Simulation summary

When a neutral Sb vacancy in antimony arsenide (No. 160) (supercell of 32 atoms) is calculated with DFT-r2SCAN, the N(E) within ~0.4 eV of EF is 0.268 states/eV per atom.
When AsBeGeP (No. 160) is calculated with DFT-PBEsol, the lattice parameter a is 3.745 Å and the length of lattice vector c is 18.14 Å.
We ran RPBE on C3GeSi4 (No. 215) (remark: doubtful: it includes the strain energy of another functional's geometry) and found that its mixing energy relative to SiC and SiGe in the F-43m structure is 405.2 meV per atom.
When a two-dimensional crystal of yttrium(III) chloride (No. 12) (1L) is calculated with r²SCAN+D3(BJ), the ionization potential (IP) is 8.75 eV.
We ran EAM (force field) on the (0 1 0) facet of CoFe3 (No. 71) (5.9-Å-thick slab) and found that its γ_surf is 1.61 J m-2.
When the (0 1 0) facet of nickel monosilicide (No. 59) (8.1-Å-thick slab) is calculated with vdW-DF2, the N(E) within ~0.2 eV of EF is 0.322 states/eV per atom.
We ran DFT-PBE on HfO6Sr2Ti (No. 87) and found that its maximum zone-centre vibrational frequency of the computational cell is 796.2 cm⁻¹.
When a two-dimensional crystal of STeTi is calculated with DFT-PBEsol (remark: doubtful), the conduction band minimum below the vacuum level is 5.08 eV.